First-principles data

MnPd4In (space group C2/m); r2SCAN + spin-orbit coupling; orbital magnetic moment of manganese with spins along [1 0 0.38] 0.015 Bohr magnetons; Mn orbital moment for magnetization along the b axis 0.015 Bohr magnetons
LiHo3Ge2O8F2 (space group C2/c), Al on Ge's site, in the growth that favours it most; r2SCAN with HSE06 band edges; defect formation energy of the 0 charge state for EF at the valence band edge 2.26 eV; defect formation energy of the -1 charge state for EF at the valence band edge 3.50 eV
Sr2Co(BO3)2 (space group C2/m), 600 K; r2SCAN+U; percent of heat-carrying phonon scattering due to four-phonon processes 15
P63/mmc CuS(0001) on I4/mmm Bi2O2Se(101); r2SCAN+rVV10 (remark: this method failed a lab check: work of separation); work of separation per unit area 0.51 J/m²
Ni3Ir (space group Pmm2); DFT-r2SCAN; EFG Vzz (Ir) -4.62 ×10²¹ V/m²; EFG asymmetry parameter η at the Ir site 0.05; Ir quadrupolar coupling magnitude 91.1 MHz; highest zero-field quadrupole resonance frequency of the Ir nuclei 45.6 MHz
K3NaTc2O8 (space group C2/m); DFT-r2SCAN; θCW 4.3 K
ordered Cd0.75Zn0.25O (space group Pmn2_1), nitrogen replacing oxygen, 4b position, fractional coordinates 0.23, 0.68, 0.6, optimal growth conditions for forming the defect; r2SCAN with HSE06 band edges; defect formation energy of the 0 charge state for EF at the valence band edge 3.17 eV; defect formation energy of the -1 charge state for EF at the valence band edge 4.51 eV
CsBe2MoF8 (space group R-3); r2SCAN + spin-orbit coupling; local orbital moment on Mo for spin quantisation along the c axis -0.070 Bohr magnetons; Mo orbital moment for magnetization along the a axis -0.074 Bohr magnetons